Simulation summary

Hf₂ZrNiIr₂Al₃ (Amm2, #38) was studied in r2SCAN, where its density of states at the Fermi level equals 0.42 per eV per atom.
Ta₄AlP (P4/mcc, #124) was studied in r2SCAN, where its B0 equals 210 GPa.
Within r2SCAN, Zr₄AlSi (P4/mcc, #124) is found to have an ε2 at 0.5 eV excluding the intraband (Drude) term of 59, an ε2 at 0.75 eV excluding the intraband (Drude) term of 40, an ε2 at 1 eV excluding the intraband (Drude) term of 33, an ε2 at 1.25 eV excluding the intraband (Drude) term of 25, an ε2 at 1.5 eV excluding the intraband (Drude) term of 20 and an ε2 at 2 eV excluding the intraband (Drude) term of 19.
Within r2SCAN, DyCoSi (Pnma) (remark: 4f moments left out) is found to have a slope of ln(magnetic moment) vs. ln(volume) of 4.05 and a K of 93.1 GPa.